Compound; Symmetry; Case; Functional; Remark; Result
fluorite CeO2; -; N_i center; r2SCAN meta-GGA; -; "Bader charge of the N atom in charge state +3 0.40 e; Bader charge of the N atom in charge state +2 0.16 e; Bader charge of the N atom in charge state +1 -0.08 e; Bader charge of the N atom in charge state -1 -0.75 e; Bader charge of the N atom in charge state -3 -1.07 e"
tetragonal perovskite TiPbO3; -; N_i center; r2SCAN meta-GGA; this charge state isn't settled; "Bader charge of the N atom in charge state +3 0.40 e; Bader charge of the N atom in charge state 0 -0.46 e; Bader charge of the N atom in charge state -1 -0.75 e; Bader charge of the N atom in charge state -3 -1.38 e"
zinc-blende InAs; F-43m; interstitial N; r2SCAN+rVV10; -; "Bader charge of the N atom in charge state +1 -1.24 e; Bader charge of the N atom in charge state 0 -1.45 e"
YAG (Y3Al5O12); Ia-3d; N on O's site; r2SCAN meta-GGA; -; "Bader charge of the N atom in charge state +5 0.50 e; Bader charge of the N atom in charge state +4 0.18 e; Bader charge of the N atom in charge state +1 -1.08 e; Bader charge of the N atom in charge state 0 -1.63 e; Bader charge of the N atom in charge state -1 -2.20 e"